Calculated properties

We ran r2SCAN on CrAgTe4 in P2/m, monoclinic (remark: not the ground state) and found that its mean Ag-site bond distance (CN = 4) is 2.725 Å.
When KTlAg4Nb2S8 in Pm is calculated with PBEsol, the mean Ag-site bond distance (CN = 4) is 2.502 Å.